Computed values

HSE06 hybrid DFT gives MnCo$_2$B$_4$ [Immm] (spins up-up-down-down) (remark: doubtful: it includes the strain energy of another functional's geometry) an energy difference ΔE with respect to the FM-initialised solution of 21.29 meV per Mn atom.